Calculated properties

Formula & Case & Method & Remark & Result \\
\hline
a-SiO$_{2}$ (4.1 OH/nm²) & reaction O-[C3H9Si]* + Si(OH)(OtBu)3 → O-Si(OtBu)3* + [C3H9Si]OH (Si(OH)(OtBu)3 = tris(tert-butoxy)(hydroxy)silane) at a full inhibitor layer of (dimethylamino)trimethylsilane (bound by SiMe3(NMe2) + H* → SiC3H9* + C2H7N; 2.8 per nm²), supercell area 1.45 nm², p$_{gas}$ = 10 Pa & transition-state theory on rev-vdW-DF2//r²SCAN+rVV10 & not checked against measurements; from a constrained structure, not a true saddle; one patch of a glass that a learned potential made; the slab has a lower form; with estimated vibrations & log10 k$_{fwd}$ (k$_{fwd}$ in s⁻¹, adsorbed reactant) at 250 °C -22.5 \\
clean Cu(111) & reaction Ru(tmm)(CO)3 → Ru(tmm)(CO)2* + CO* (Ru(tmm)(CO)3 = tricarbonyl(trimethylenemethane)ruthenium) at a full inhibitor layer of trichloro(propyl)silane (bound by Si(nPr)Cl3 → SiC3H7Cl2* + Cl*; 2.0 per nm²), supercell area 1.48 nm², p$_{gas}$ = 10 Pa & transition-state theory on optB88-vdW//r²SCAN+rVV10 & not checked against measurements; a spectator ligand has slipped on or left its metal; the inhibitors move aside, over an unknown barrier; with estimated vibrations & log10 k$_{fwd}$ (k$_{fwd}$ in s⁻¹, adsorbed reactant) at 250 °C -7.8; log10 of the rate constant of the reverse reaction in s⁻¹ at 250 °C 12.1; base-10 logarithm of the per-site forward rate in s⁻¹ at 250 °C, assuming no reverse reaction -15.7 \\
clean W(110) & reaction Mo(CO)6 → Mo(CO)5* + CO* at a full inhibitor layer of 1-octanethiol (bound by OctSH → C8H17S* + ½ H2; 6.1 per nm²), supercell area 1.48 nm², p$_{gas}$ = 10 Pa & transition-state theory on optB88-vdW//r²SCAN+rVV10 & not checked against measurements; from a constrained structure, not a true saddle; the inhibitors move aside, over an unknown barrier; the top may be a constrained point on the way into the layer; with estimated vibrations & log10 k$_{fwd}$ (k$_{fwd}$ in s⁻¹, adsorbed reactant) at 250 °C -45.9 \\
clean TiN (100) facet & reaction [C2H6N]* + Ru(cymene)(chd) → [C2H6N]Ru(cymene)* + chd (Ru(cymene)(chd) = (1,3-cyclohexadiene)(p-cymene)ruthenium) at a full inhibitor layer of bis(dimethylamino)dimethylsilane (bound by SiMe2(NMe2)2 → SiC4H12N* + C2H6N*; 1.1 per nm²), supercell area 1.78 nm², p$_{gas}$ = 10 Pa & transition-state theory on rev-vdW-DF2//r²SCAN+rVV10 & not checked against measurements; from a constrained structure, not a true saddle; with estimated vibrations & log10 k$_{fwd}$ (k$_{fwd}$ in s⁻¹, adsorbed reactant) at 250 °C -14.8 \\
a-HfO$_{2}$ (6.7 OH/nm²) & reaction ZnEt2 → ZnEt* + Et* (ZnEt2 = diethylzinc), supercell area 1.19 nm², p$_{gas}$ = 10 Pa & transition-state theory on HSE06-D3(BJ)//r²SCAN+rVV10 & r2SCAN+rVV10 missed its lab check on sticking probabilities; one patch of a glass that a learned potential made; with estimated vibrations & log10 k$_{fwd}$ (k$_{fwd}$ in s⁻¹, adsorbed reactant) at 250 °C 6.9 \\
clean Ru(0001) & reaction SiH2(NEt2)2 → SiH(NEt2)2* + H* (SiH2(NEt2)2 = bis(diethylamino)silane) at a full inhibitor layer of butanethiol (bound by BuSH → C4H9S* + ½ H2; 5.7 per nm²), supercell area 1.57 nm², p$_{gas}$ = 10 Pa & transition-state theory on optB88-vdW//r²SCAN+rVV10 & not checked against measurements; a surface atom is drawn up, over an unknown barrier; from a constrained structure, not a true saddle; the inhibitors move aside, over an unknown barrier; with estimated vibrations & log10 k$_{fwd}$ (k$_{fwd}$ in s⁻¹, adsorbed reactant) at 250 °C -44.1 \\
a-Al$_{2}$O$_{3}$ (7.2 OH/nm²) & reaction WOCl4 → WOCl3* + Cl* at a full inhibitor layer of aniline (bound by aniline + OH* → C6H6N* + H2O; 4.5 per nm²), less one molecule per cell,, supercell area 1.11 nm², p$_{gas}$ = 10 Pa & transition-state theory on HSE06-D3(BJ)//r²SCAN+rVV10 & not checked against measurements; from a constrained structure, not a true saddle; its electronic state is in doubt; one patch of a glass that a learned potential made; the slab has a lower form; with estimated vibrations & log10 k$_{fwd}$ (k$_{fwd}$ in s⁻¹, adsorbed reactant) at 400 °C -2.9 \\
amorphous MoO3 with 4.1 OH per nm² (a model of molybdenum's native oxide), carrying the product of Ru(chd)(CO)3 → Ru(chd)(CO)2* + CO & reaction Ru(chd)(CO)2* + H2 → RuH(CO)2(chd·H)*, supercell area 1.46 nm², p$_{gas}$ = 10 Pa & transition-state theory on optB88-vdW//r²SCAN+rVV10 & not checked against measurements; its electronic state is in doubt; one patch of a glass that a learned potential made; the precursor's own reaction is doubtful; with estimated vibrations & log10 k$_{fwd}$ (k$_{fwd}$ in s⁻¹, adsorbed reactant) at 250 °C 4.8 \\